Calculated properties

[optB86b-vdW] RbGeTe₂ (I4/mcm, tetragonal) (remark: doubtful: it includes the strain energy of another functional's geometry): energy of formation = -0.50 eV per atom
[DFT (r2SCAN)] GdCoGe₃ (Cmmm, orthorhombic): energy of formation = -0.49 eV per atom